Computed values

Ba3TaP4 in Pnma was studied in r2SCAN+rVV10, where its formation energy equals -1.15 eV atom⁻¹. Within r²SCAN, LaMg11In in C2/m, no. 12 is found to have a formation energy of -0.12 eV atom⁻¹. Within r²SCAN, Y2MgHfO6 in R3, no. 146 is found to have a formation energy of -3.63 eV atom⁻¹. L12 Mn3Sb in Pm-3m was studied in r²SCAN, where its formation energy equals -0.08 eV atom⁻¹. Fe2(O2)F5 in Imma, no. 74 was studied in r2SCAN+U, where its formation energy equals -1.96 eV atom⁻¹. MoPt2Au in P4/mmm, no. 123 was studied in r²SCAN, where its formation energy equals -0.24 eV atom⁻¹. Within r²SCAN, Y3Fe13B2 in P6/mmm, no. 191 is found to have a formation energy of -0.11 eV atom⁻¹. Within r2SCAN+rVV10, NaAgSrI4 in Imma, no. 74 is found to have a formation energy of -1.30 eV atom⁻¹. C14H20CaO2 in Fdd2, no. 43 was studied in r2SCAN+rVV10, where its formation energy equals -0.22 eV atom⁻¹. KSrCuI4 in P2_1/m, no. 11 was studied in r2SCAN+rVV10, where its formation energy equals -1.35 eV atom⁻¹. Within r2SCAN+rVV10, Cs2PtCl3F in Amm2, no. 38 is found to have a formation energy of -1.82 eV atom⁻¹. Mg3NiO4 in Cmmm, no. 65 was studied in r2SCAN+U, where its formation energy equals -2.60 eV atom⁻¹. CaYB12 in P4/mmm, no. 123 was studied in r²SCAN, where its formation energy equals -0.48 eV atom⁻¹. Li4Ge9O20 in C2 was studied in r²SCAN, where its formation energy equals -1.90 eV atom⁻¹. La2MgRhO6 in P-1, no. 2 was studied in r²SCAN, where its formation energy equals -2.79 eV atom⁻¹. Ba2BiPaS6 in C2/m was studied in r2SCAN+rVV10, where its formation energy equals -1.78 eV atom⁻¹. Within r²SCAN, LaMgCo2 in Amm2, no. 38 is found to have a formation energy of 0.10 eV atom⁻¹. YCoSn2 in Cmcm, no. 63 was studied in r²SCAN, where its formation energy equals -0.40 eV atom⁻¹. VCo2Pt6 in Fmmm, no. 69 was studied in r²SCAN, where its formation energy equals -0.34 eV atom⁻¹. Within r²SCAN, CeRhPO in P4/nmm, no. 129 is found to have a formation energy of -2.24 eV atom⁻¹. Within r2SCAN+U+rVV10, molybdenum(V) fluoride in C2/c, no. 15 is found to have a formation energy of -2.56 eV atom⁻¹. When MoF5 (monoclinic, C2/m) is measured, the formation enthalpy is -1387.4 kJ/mol, or -2.3966 eV/atom (298 K). Ba3PtSb2 in Pnma was studied in r2SCAN+rVV10, where its formation energy equals -1.18 eV atom⁻¹. Within r²SCAN, Ta12V in R-3m, no. 166 is found to have a formation energy of 0.08 eV atom⁻¹. Within r²SCAN, ordered Hf0.5Zr2.5Zn2 in P4/mmm, no. 123 is found to have a formation energy of -0.24 eV atom⁻¹. MoCr2Ir5 in Fmm2, no. 42 was studied in r²SCAN, where its formation energy equals -0.27 eV atom⁻¹. ordered Ti2Ga0.5Al0.5O in P-6m2, no. 187 was studied in r²SCAN, where its formation energy equals -1.60 eV atom⁻¹. Within r²SCAN, La8Ru2C in C2/m, no. 12 is found to have a formation energy of -0.18 eV atom⁻¹. MgNbRhIr in F-43m was studied in r²SCAN, where its formation energy equals -0.56 eV atom⁻¹. Within r²SCAN, SrPt2AlSi in P4/nmm, no. 129 is found to have a formation energy of -1.03 eV atom⁻¹. TiCoGe2 in Pbam, no. 55 was studied in r²SCAN, where its formation energy equals -0.40 eV atom⁻¹. La2BeGa2O7 in P-42_1m, no. 113 was studied in r²SCAN, where its formation energy equals -2.92 eV atom⁻¹. Y2CdCl8 in C2/m, no. 12 was studied in r2SCAN+rVV10, where its formation energy equals -2.34 eV atom⁻¹.